DFT results

splitting of chemisorbed CH3NH into adsorbed CH2NH and a hydrogen adatom on Si-terminated NiSi2(111) was studied in optB88-vdW//rev-vdW-DF2 (remark: the same calculation in rev-vdW-DF2 missed its lab check), where its activation barrier from the adsorbed reactant equals 1.06 eV.
Within rev-vdW-DF2, cleavage of bromine from surface-bound SiH2Br2, with SiH2Br and Br both staying adsorbed, on tetragonal MoSi2(112) terminated by silicon (remark: this method missed its lab check) is found to have an activation barrier from the adsorbed reactant of 0.23 eV and an energy of the transition state relative to the gas-phase reactant of -0.24 eV.
bond scission in adsorbed SiH2N(CH3)2 yielding SiHN(CH3)2* + H* on the Ni/Si termination of NiSi(010) (Miller indices for b < a < c) was studied in rev-vdW-DF2 (remark: this method missed its lab check), where its activation barrier from the adsorbed reactant equals 0.18 eV.
the dissociation of SiClN(C(CH3)(NCH3))(CH3)* into Me-amd* and SiCl* on the Si-terminated IrSi(011) surface (axes b < a < c) (Me-amd: N,N'-dimethylacetamidinate) was studied in optB88-vdW//rev-vdW-DF2 (remark: the same calculation in rev-vdW-DF2 missed its lab check), where its activation barrier from the adsorbed reactant equals 0.98 eV.
Within optB88-vdW//rev-vdW-DF2, splitting of chemisorbed CH3CCH into adsorbed CH3CC and a hydrogen adatom on Si-terminated Mo3Si(110) (remark: the same calculation in rev-vdW-DF2 missed its lab check) is found to have an activation barrier from the adsorbed reactant of 1.07 eV and an energy of the transition state relative to the gas-phase reactant of -1.06 eV.
the reaction CH3C(O)O* → CH2C(O)O* + H* on Ni(111) was studied in r²SCAN+rVV10//rev-vdW-DF2 (remark: the same calculation in rev-vdW-DF2 missed its lab check), where its activation barrier from the adsorbed reactant equals 1.25 eV.
Within rev-vdW-DF2, the reaction Ru(chd)(CO)* → Ru(CO)* + chd* on Ru(10-15) (chd: 1,3-cyclohexadiene) (remark: this method missed its lab check) is found to have an activation barrier from the adsorbed reactant of 0.65 eV.
Within RPBE//rev-vdW-DF2, splitting of chemisorbed SiCl3F into adsorbed SiCl2F and a chlorine adatom on Si-terminated NbSi2(10-12) (remark: the reactant is unbound in this method, so this means little) is found to have an activation barrier from the adsorbed reactant of 0.74 eV.